## Mg₄Bi₂O [I4/mmm]
r²SCAN+rVV10 results
remark: doubtful: it includes the strain energy of another functional's geometry
ΔH_f: -1.00 eV per atom

## K₂SnI₆ [P4/mnc]
PET-OMat-S (machine-learned potential) results
ΔH_f: -0.98 eV per atom

## BeZnPb₂As₄ [P1]
PET-MAD-S 1.6 (machine-learned potential) results
ΔH_f: -0.10 eV per atom

## SrGaAlS₄ [P4/nbm]
r²SCAN results
ΔH_f: -1.54 eV per atom

## FeCoNi₂ [I4/mmm]
optPBE-vdW results
ΔH_f: -0.05 eV per atom

## HfNbSi₂C₄ [P3m1]
LDA results
remark: doubtful: it includes the strain energy of another functional's geometry
ΔH_f: -0.01 eV per atom

## Cr₂Hf₂C₃ [R3m]
vdW-DF-C09 results
remark: doubtful: it includes the strain energy of another functional's geometry
ΔH_f: -0.45 eV per atom

## WCo₅ [P6̄2m]
MACE-MPA-0 (machine-learned potential) results
ΔH_f: 0.03 eV per atom